Simulation summary

Within r2SCAN on r2SCAN+rVV10 geometries, an O atom (in C4H9AlO; bonded to C and Al; accepting an H bond from O) of the adsorbed product of the step O-AlMe(OiPr)* + H → O-AlMe(OCMe2)* + H2 (earlier: AlMe2(OiPr) monomer binds at O-H and loses Me as CH4) on SiO2(101) (α-cristobalite, single SiOH: 4.9 nm⁻²) (0.61 nm⁻² coverage) (remark: the product may have lower forms) is found to have a ground-state partial charge on O from Bader analysis of -1.39 e, a Q_Bader of O (final state, incl. core-hole charge) of -0.79 e and a ΔN_Bader of the adsorbate (core-hole state minus ground state, overestimates charge transfer) of 0.12.